Simulation summary

formula, system, functional, remark, potential energy over the perfect crystal's (at the trajectory's highest frame) [eV]
Si3N4, "recoiling Si atom, β-Si3N4 structure, bonded to 4 N, 182-atom cell at 0 K, kicked along [-0.23 -0.31 0.54 1], 41° from pointing at a bonded neighbour, on a line that passes 0.8 Å from the N atom 3.8 Å ahead, one trajectory after a recoil of 56.3 eV", HSE06 on r2SCAN geometries, not checked against measurements, 41.87